formula; system; method; remark; contact hyperfine parameter for O-17 [MHz]; ¹⁷O hyperfine coupling A_xx (smallest-magnitude principal value) [MHz]; principal ¹⁷O HFCC (middle in magnitude) [MHz]; principal value of A(¹⁷O) with the largest magnitude [MHz]
amorphous InGaZnO4 of low density (5.53 g/cm³); "O atom (neighbours Zn at 1.85 Å (which has 3 O), Ga at 1.91 Å (4 O), In at 2.21 Å (6 O), In at 2.41 Å (6 O); 2.69 Å from the defect) at interstitial H (charge 0; as H on metal; nearest metals Zn at 1.8 Å, Zn at 1.8 Å, Zn at 2.8 Å, Ga at 3.1 Å and Ga at 3.1 Å)"; HSE06 on r2SCAN geometries; "a learned potential made the glass; the structure isn't a minimum in HSE06; this form is never the stable one in HSE06"; -12.6; -2.2; -2.3; -33.2
In-Ga-Zn oxide (amorphous, 5:1:3 metal atomic ratio); "O atom (neighbours Zn at 2.03 Å (which has 4 O), Zn at 2.06 Å (4 O), In at 2.24 Å (5 O), In at 2.26 Å (5 O); 2.94 Å from the defect) at an O vacancy (charge +1; the missing O was bonded to 4 In; nearest metals In at 2.0 Å, In at 2.0 Å, In at 2.3 Å, In at 3.6 Å and In at 3.7 Å)"; LAK on r2SCAN geometries; "not checked against measurements; a learned potential made the glass; it may ionize in a larger cell; this form is never the stable one in HSE06"; -34.2; -27.2; -27.4; -48.1